Simulation summary

## CaPd(BO3)2 (space group R-3)
HSE06 results
theoretical smallest valence-to-conduction band separation at the same k-point: 3.55 eV
theoretical electronic band gap E_g with SOC included: 3.44 eV